Crystal & Symmetry & Theory & Result \\
\hline
La₃Ni₈In & R3m, rhombohedral & r²SCAN & field gradient Vzz (In) -0.22 ×10²¹ V/m²; field gradient's asymmetry (In) 0.00; quadrupole coupling size (In) 4.11 MHz; highest NQR line (In) 0.686 MHz \\
Ni₇ZnP₂ & I4/mmm, tetragonal & r²SCAN & field gradient Vzz (Zn) -0.68 ×10²¹ V/m²; field gradient's asymmetry (Zn) 0.00; quadrupole coupling size (Zn) 1.99 MHz; highest NQR line (Zn) 0.597 MHz; field gradient Vzz (P) 0.69 ×10²¹ V/m²; field gradient's asymmetry (P) 0.00 \\
AuGaGe & P63mc & r²SCAN & field gradient Vzz (Ga) -0.58 ×10²¹ V/m²; field gradient's asymmetry (Ga) 0.00; quadrupole coupling size (Ga) 2.42 MHz; highest NQR line (Ga) 1.21 MHz; field gradient Vzz (Ge) -2.28 ×10²¹ V/m²; field gradient's asymmetry (Ge) 0.00 \\
ScMg3Ir8 & P3m1 & r²SCAN & field gradient Vzz (Sc) 0.27 ×10²¹ V/m²; field gradient's asymmetry (Sc) 0.00; quadrupole coupling size (Sc) 1.43 MHz; highest NQR line (Sc) 0.306 MHz \\
MgAu₅As & P4/mmm, tetragonal & r²SCAN & field gradient Vzz (Mg) -0.19 ×10²¹ V/m²; field gradient's asymmetry (Mg) 0.00; quadrupole coupling size (Mg) 0.916 MHz; highest NQR line (Mg) 0.275 MHz; field gradient Vzz (As) 10.5 ×10²¹ V/m²; field gradient's asymmetry (As) 0.00 \\
C₁₂H₁₂N₂O₁₆Yb₂ & P-1, triclinic & r2SCAN+rVV10 & field gradient Vzz (N) -7.91 ×10²¹ V/m²; field gradient's asymmetry (N) 0.08; quadrupole coupling size (N) 3.91 MHz; highest NQR line (N) 3.01 MHz \\
NbAgAu₂ & P4/mmm, tetragonal & r²SCAN & field gradient Vzz (Nb) 1.95 ×10²¹ V/m²; field gradient's asymmetry (Nb) 0.00; quadrupole coupling size (Nb) 15.1 MHz; highest NQR line (Nb) 2.51 MHz; field gradient Vzz (Ag) 1.99 ×10²¹ V/m²; field gradient's asymmetry (Ag) 0.00 \\
Sc₂ZrAuN & P4/mmm, tetragonal & r²SCAN & field gradient Vzz (Sc) -6.67 ×10²¹ V/m²; field gradient's asymmetry (Sc) 0.28; quadrupole coupling size (Sc) 35.5 MHz; highest NQR line (Sc) 7.54 MHz; field gradient Vzz (Zr) -14.1 ×10²¹ V/m²; field gradient's asymmetry (Zr) 0.00 \\
Y₂Ru₂Ga & Immm, orthorhombic & r²SCAN & field gradient Vzz (Y) -7.79 ×10²¹ V/m²; field gradient's asymmetry (Y) 0.38; field gradient Vzz (Ru) -8.08 ×10²¹ V/m²; field gradient's asymmetry (Ru) 0.21; quadrupole coupling size (Ru) 89.9 MHz; highest NQR line (Ru) 26.7 MHz \\
ThTe₂Cl₂ & C2/m, monoclinic & r2SCAN+rVV10 & field gradient Vzz (Th) -6.37 ×10²¹ V/m²; field gradient's asymmetry (Th) 0.35; quadrupole coupling size (Th) 479 MHz; highest NQR line (Th) 140 MHz; field gradient Vzz (Cl) 4.48 ×10²¹ V/m²; field gradient's asymmetry (Cl) 0.80 \\
Y2Ni3Si5 & Ibam & r²SCAN & field gradient Vzz (Y) 2.96 ×10²¹ V/m²; field gradient's asymmetry (Y) 0.84 \\
Nb₂MnRu & P4/mmm, tetragonal & r²SCAN & field gradient Vzz (Nb) -0.31 ×10²¹ V/m²; field gradient's asymmetry (Nb) 0.00; quadrupole coupling size (Nb) 2.43 MHz; highest NQR line (Nb) 0.405 MHz; field gradient Vzz (Mn) 0.63 ×10²¹ V/m²; field gradient's asymmetry (Mn) 0.00 \\
Rb2AuAsS4 & P21/m & r2SCAN+rVV10 & field gradient Vzz (As) -5.25 ×10²¹ V/m²; field gradient's asymmetry (As) 0.79; quadrupole coupling size (As) 39.5 MHz; highest NQR line (As) 21.7 MHz \\
Pd2AgSn8 & C2/m & r²SCAN & field gradient Vzz (Pd) 2.79 ×10²¹ V/m²; field gradient's asymmetry (Pd) 0.44; quadrupole coupling size (Pd) 44.6 MHz; highest NQR line (Pd) 12.9 MHz; field gradient Vzz (Ag) 7.32 ×10²¹ V/m²; field gradient's asymmetry (Ag) 0.59 \\
Y₂RhIn & P4/mmm, tetragonal & r²SCAN & field gradient Vzz (Y) 0.48 ×10²¹ V/m²; field gradient's asymmetry (Y) 0.00; field gradient Vzz (Rh) 1.76 ×10²¹ V/m²; field gradient's asymmetry (Rh) 0.00; field gradient Vzz (In) -8.11 ×10²¹ V/m²; field gradient's asymmetry (In) 0.00 \\
Ca₂Pt₃Ga₄Sn & P-4m2, tetragonal & r²SCAN & field gradient Vzz (Ca) 1.80 ×10²¹ V/m²; field gradient's asymmetry (Ca) 0.15; quadrupole coupling size (Ca) 1.78 MHz; highest NQR line (Ca) 0.380 MHz; field gradient Vzz (Sn) -10.9 ×10²¹ V/m²; field gradient's asymmetry (Sn) 0.00 \\